Computed values

Formula; System; Method; Calculated E_gap [eV]; measured
B1 cadmium(II) selenide; (001) surface, slab thickness = 8.6 Å; GGA-PBE; 0.0; bulk CdSe (hexagonal, P63mc): band gap = 1.74 eV